Crystal & Symmetry & System & Method & Remark & Residual (zero-temperature) resistivity [uOhm cm] & Residual electrical resistivity normalized by defect concentration [μΩ cm per % of sites] \\
\hline
NiAl & Pm-3m & tantalum atoms randomly occupying aluminum lattice sites, 6.1 per 100 lattice sites, or 12% of the Al sites, begun with parallel moments, atoms at rest, averaged over directions, two spin channels in parallel & PBEsol + Kubo-Greenwood & spin mixing could raise it & 64.7 & 11 \\